Calculated properties

Task: estimate the DFT (r2SCAN) result for a (010)-oriented surface of MgSiAsP (Cc) (As termination above Mg).
Answer: surface energy 0.8 J/m2

Task: estimate the r²SCAN with HSE06 band edges result for a Co(Mg) center in antifluorite magnesium germanide (in the growth that favours it most).
Answer: formation energy with Fermi level in mid gap 1.47 eV

Task: estimate the r²SCAN+rVV10 result for the (0001) surface of SrBi2O4 (R-3m) (ending in BiO over O).
Answer: surface energy 0.1 J/m2

Task: estimate the hybrid DFT (HSE06) result for the (0001) surface of Ba2La2CoTe2O12 (R-3) (ending in Ba over 3 O, from the bulk band edges).
Answer: electron affinity 0.8 eV

Q: What does hybrid DFT (HSE06) give for a Sb(Sn) center in Na3Sn2ClF6 (R-3c)?
A: The transition level above valence band (+1/0) is 3.11 eV, the transition level below conduction band (+1/0) is 1.12 eV, the transition level above valence band (0/-1) is 3.32 eV and the transition level below conduction band (0/-1) is 0.91 eV.

Task: estimate the r²SCAN+rVV10 with HSE06 band edges result for a v(Bi) center in orthorhombic bismuth selenide (site 4c at 0.01 0.25 0.17, in the growth that favours it most).
Answer: formation energy with Fermi level at valence band top (charge +3) -0.50 eV, formation energy with Fermi level at valence band top (charge +2) 0.31 eV, formation energy with Fermi level at valence band top (charge +1) 0.32 eV, formation energy with Fermi level at valence band top (charge 0) 1.58 eV, formation energy with Fermi level at valence band top (charge -1) 2.04 eV and formation energy with Fermi level at valence band top (charge -2) 3.23 eV

Q: What does r²SCAN+rVV10 give for Nb2CBi2 (R-3m)?
A: The calculated band gap with spin-orbit coupling is 0.00 eV.

Q: What does DFT (r2SCAN) give for a (010)-oriented surface of cesium tetrafluoroantimonate(III) (Pbam) (2 F termination above a half-occupied layer of Sb and 2 F)?
A: The outer atoms move out from slab middle (F) is -0.32 Å.